Calculated properties

With DD-RSH-CAM, we obtain for PdN2F14 (space group I4/m, No. 87) a computed minimum direct energy gap of 9.644 eV.